First-principles data

LaFe2P2 (space group I4/mmm) (at 6 GPa) was studied in DFT-r2SCAN, where its density of states within about 0.2 eV of the Fermi energy equals 0.652 states/eV per atom.